First-principles data

1. AsKPt [P6₃/mmc, hexagonal], no spin: DFT (r2SCAN) formation enthalpy -0.52 eV per atom
2. Na₂PtSe₂ [Cmc2₁, orthorhombic]: r2SCAN+rVV10 formation enthalpy -0.94 eV per atom
3. LiCrO2 [Pmmn]: r2SCAN+U formation enthalpy -2.37 eV per atom
4. BiBO3 [R-3c]: r2SCAN+rVV10 formation enthalpy -2.01 eV per atom
5. Au₃LaSi [I4mm, tetragonal]: DFT (r2SCAN) formation enthalpy -0.68 eV per atom
6. C₄Ta₃Ti [I4/mmm, tetragonal]: DFT (r2SCAN) formation enthalpy -0.81 eV per atom
7. CrO₆SmTe [P3̄1c, trigonal]: hybrid DFT (HSE06) formation enthalpy -2.21 eV per atom
8. CsF₆KPd₂ [Fm3̄m, cubic]: r2SCAN+rVV10 formation enthalpy -2.16 eV per atom
9. Ba₄Fe₃GeO₁₂ [Im3̄, cubic]: DFT (PBE) formation enthalpy -1.95 eV per atom
10. AlCaF₆Li [R3, rhombohedral]: hybrid DFT (HSE06) formation enthalpy -3.71 eV per atom
11. TiVMo2O6 [R3]: r2SCAN+U+rVV10 formation enthalpy -2.41 eV per atom
12. K₂O₇Te₂ [Imma, orthorhombic]: DFT (r2SCAN) formation enthalpy -1.36 eV per atom